Task: estimate the WC result for the hexagonal VCu2 (10-10) surface (P6/mmm) (14.3 Å thick film) (remark: doubtful: it includes the strain energy of another functional's geometry).
Answer: surface energy σ 2.63 J/m²

Q: What does DD-r²SCANH give for monoclinic magnesium metavanadate (C2/m) (remark: doubtful: this method may have relaxed the cell to another structure than the given one)?
A: The calculated largest energy gap near the Fermi level is 5.207 eV and the calculated E_LUMO − E_HOMO is 5.207 eV.

Q: What does HISS give for the monoclinic Ag8Sn3 (100) surface (C2/m) (13.6 Å thick film)?
A: The work function φ is 4.20 eV.

Q: What does optPBE-vdW give for the (11-20) surface of ZrNb2MoN4 (P3m1) (7.5 Å film)?
A: The work function φ is 4.07 eV.

Q: What does DFT-r2SCAN give for the (010) surface of Sc2BiSbO8 (Cmmm) (6.9 Å film)?
A: The calculated energy gap is 1.52 eV.

Task: estimate the DFT-r2SCAN result for a Si substitutional on Ga (SiGa) (site 1 of 2) in monoclinic InGaAlP3 (Pm) (1 in every 4 substituted).
Answer: lattice parameter a 6.885 Å, b-axis lattice constant 3.966 Å, unit-cell parameter c 9.631 Å, average distance from the dopant site to its 4 nearest neighbors 2.327 Å and ΔV/V (per-atom volumes) -0.673 %

Task: estimate the PBE0@PBE result for the wolframite-type magnesium wolframate (001) surface (7.4 Å thick film).
Answer: calculated energy gap 5.34 eV
In experiments on bulk MgWO4 (wolframite, P2/c), the band gap is 4.06 eV (direct, optical absorption).

Q: What does r²SCAN+rVV10 give for As substituting for N (site 8 of 8) in InGaN2 (Cm) (1 in 16)?
A: The ΔE_sub is 2.01 eV.

Q: What does AM05 give for a Sb substitutional on Si (SbSi) (site 1 of 2) in orthorhombic CaLaAgSi3 (Fmmm) (1 in every 12 substituted)?
A: The density of states N(E) averaged over approximately EF ± 0.4 eV is 0.381 states/eV per atom.

Task: estimate the DFT-r2SCAN result for the cubic RhPtGe (110) surface (F-43m) (8.1 Å thick film).
Answer: mean NN distance 2.456 Å, distance between the top and bottom atomic planes of the slab 6.220 Å and smallest interatomic separation 2.421 Å

Q: What does DFT-PBEsol give for trigonal Mo3MnGa2C2 (P3m1)?
A: The C13 is 164.5 GPa, the C33 is 323.9 GPa, the C44 is 136.8 GPa, the largest single-site spin moment (m_max) is 1.573 Bohr magnetons, the Poisson's ratio νH in the Hill approximation is 0.274 and the longitudinal sound speed in the polycrystalline material is 6.422 km/s.

Q: What does r²SCAN+D3(BJ)-ATM give for cubic Ti6PtIn (Pm-3)?
A: The density of states N(E) averaged over approximately EF ± 0.4 eV is 1.107 states/eV per atom.